Simulation summary

formula	system	functional	slab HOMO energy vs. vacuum before the reaction step [eV]	E_LUMO − E_vac of the slab before reaction [eV]	outward dipole moment of the cell at the TS relative to the unreacted surface [e Å]
α-cristobalite SiO2(101) at a single-silanol coverage of 4.9 groups/nm²	etch step (*O)3Si(OH) + H2O(g) → (*O)2Si(OH)2 + *OH (H2O breaking the Si-O back bond, with a neighbouring group of the surface as the proton's relay), simulation box with 1.63 nm² in-plane area	r²SCAN+rVV10	-8.31	-1.60	-0.06